an isolated neutral Be–Be atom pair (lowest potential curve found, separated-atom asymptote set to zero) was studied in scalar-relativistic CCSD(T) (remark: not checked against measurements), where its interaction potential at an internuclear distance of 1.2 Å equals 6.971 eV, its interaction potential at an internuclear distance of 1.3 Å equals 5.203 eV, its interaction potential at an internuclear distance of 1.4 Å equals 3.970 eV, its interaction potential at an internuclear distance of 1.5 Å equals 2.897 eV, its interaction potential at an internuclear distance of 1.6 Å equals 2.104 eV and its interaction potential at an internuclear distance of 1.8 Å equals 0.936 eV.
Within r2SCAN+rVV10, lone cobalt atom on a free-standing one-layer 1T-ZrS2 membrane with two S vacancies, one in each face and as near each other as possible (at the top of the penetration barrier) is found to have a d_⊥ from the sheet mid-plane of 0.43 Å, a Bader effective charge of Co, positive for electron loss of -0.51 e, a Hirshfeld-partitioned spin magnetization on Co of 1.29 μB, a total spin magnetic moment of 1 μB, a shortest Co-Zr distance of 2.31 Å and a shortest Co-S distance of 2.40 Å.
Within transition-state theory on RPBE, a single Ir adatom on fcc Co(100) (remark: the same calculation in r2SCAN+rVV10 missed its lab check on barriers; probably depends on the cell's size; the prefactor is assumed, and may be tenfold off) is found to have an atomic exchange rate per path, adatom with surface atom, at 25 °C of 6.6e-06 s⁻¹, an atomic exchange rate per path, adatom with surface atom, at 100 °C of 0.022 s⁻¹, an atomic exchange rate per path, adatom with surface atom, at 250 °C of 230 s⁻¹ and an atomic exchange rate per path, adatom with surface atom, at 400 °C of 38000 s⁻¹.
Within HSE06, a Ta-on-Al substitution in ordered Ga0.125Al0.875N [Cm, monoclinic] (ordered-alloy cell, site 4b, N coordination number 4, mean interatomic distance to these N atoms 1.89 Å) is found to have a closest tantalum–nitrogen distance, charge state -1 of 1.93 Å and a Ta off-site displacement, q = -1 of 0.32 Å.
Within rev-vdW-DF2, Ir(C2H4)(acac) adsorbed on Ir(111) (acac: acetylacetonate) is found to have a shortest bond from adsorbate Ir to surface Ir of 2.44 Å, a nearest surface Ir distance from adsorbate C of 2.15 Å, a nearest surface Ir distance from adsorbate O of 2.11 Å, a d_Ir–C of the adsorbed species of 2.16 Å, a longest C–C bond in the adsorbed species of 1.55 Å and a d_Ir–O of the adsorbed species of 1.94 Å.
A surface Ru atom (bonded to H and 9 Ru, and to S of the adsorbate; 0.1 Å above the adsorbate-free surface's top heavy atom) beside reacted HexSH (split into C6H13S (on Ru) and H (on Ru)) on bare Ru(0001) surface (surface concentration Γ = 0.99 nm⁻²) was studied in RPBE ΔSCF on r2SCAN+rVV10 geometries (remark: its lab check passed, but had no case like this; other products may be lower), where its Ru 3d5/2 core-level binding energy relative to E_F (calibrated against one experimental peak) equals 279.78 eV and its ΔBE(Ru 3d5/2) vs. the substrate peak equals -0.21 eV.
the gas-phase reaction Ru(EtCp)(dmpd) + NH3 → Ru(EtCp)(NH2) + Hdmpd (dmpd: 2,4-dimethylpentadienyl) was studied in ωB97M-V//PBE0-D3(BJ) (remark: not checked against measurements), where its ΔrH(298 K) equals 212.1 kJ mol⁻¹, its Gibbs free energy change of the reaction at 298 K and 1 bar equals 188 kJ mol⁻¹, its Gibbs free energy change of the reaction at 500 K and 1 bar equals 172 kJ mol⁻¹ and its Gibbs free energy change of the reaction at 700 K and 1 bar equals 157 kJ mol⁻¹.
Within r2SCAN+rVV10, a freestanding (101)-oriented tetragonal HfO2 (P42/nmc) thin film with a thickness of 6 cation layers (Miller indices based on a 3.6 × 3.6 × 5.2 Å unit cell, unpassivated, 2 Dy_Hf + 1 V_O per 45 Å² cell, Dy in the surface cation layer) (remark: not checked against measurements; the doped film is only metastable; the k-mesh can miss a band edge; 4f levels left out) is found to have an ionization potential (IP) at the face nearest the dopants of 6.95 eV, an ionization energy I of the face farther from the dopants of 7.04 eV, an electron affinity (EA) at the face closest to the dopants of 2.49 eV, a χ (surface far from the dopants) of 2.58 eV and a computed band-gap energy (counting any surface states) of 4.46 eV.
Within transition-state theory on rev-vdW-DF2//r2SCAN+rVV10, the reaction Ru(EtCp)* + H2 → RuH* + EtCpH on hydroxylated monoclinic ZrO2(-111), with 4.5 bridging OH per nm², carrying the product of O-H* + Ru(EtCp)2 → O-Ru(EtCp)* + EtCpH (1.33 nm² surface unit cell, gas-phase pressure of 10 Pa) (remark: not checked against measurements; the precursor's own reaction is doubtful) is found to have a k_B T² d ln k_des/dT for the gaseous product at 250 °C of 2.62 eV and a decadic logarithm of the rate constant for release of the gaseous product from the surface in s⁻¹ at 250 °C of -6.2.
an added lanthanum atom in amorphous silicon oxycarbide with 9% C and no H (in charge state +1, E_F = (E_VBM + E_CBM)/2, averaged over the most favourable site per cell) was studied in DD-PBE0 on r2SCAN geometries (remark: not checked against measurements; the glass is a bond-switching model), where its solution energy with a gas-phase La atom as reference equals -6.08 eV.
An O atom (neighbours Ga at 1.95 Å (which has 3 O), In at 2.23 Å (6 O), In at 2.23 Å (6 O), In at 2.37 Å (6 O); 2.6 Å from the defect) at an O vacancy (charge 0; the missing O was bonded to 1 In and 2 Ga; nearest metals Ga at 1.7 Å, Ga at 1.7 Å, In at 2.5 Å, In at 2.9 Å and Ga at 3.2 Å) in amorphous ternary oxide containing indium and gallium in a mole ratio of 1 to 1 was studied in HSE06 ΔSCF on r2SCAN geometries (remark: not checked against measurements; a learned potential made the glass), where its ΔBE(O 1s) relative to the O mean in the defect-free film equals -0.31 eV.
An O atom (bonded to 1 In and 3 Zn; 3.62 Å from the defect) at interstitial H (charge -1; as a hydroxyl; nearest metals Zn at 2.4 Å, Zn at 2.4 Å, Zn at 2.6 Å, Zn at 2.7 Å and In at 2.7 Å) in non-crystalline In–Ga–Zn oxide with [In]:[Ga]:[Zn] = 1:3:6 was studied in r2SCAN (remark: such values missed their lab check; a learned potential made the glass; it may ionize in a larger cell; metals trap two of the electrons, and in HSE06 such forms are almost never as stable as charge +1), where its ¹⁷O NMR quadrupolar coupling parameter C_Q equals 2.70 MHz and its quadrupole asymmetry parameter η equals 0.29.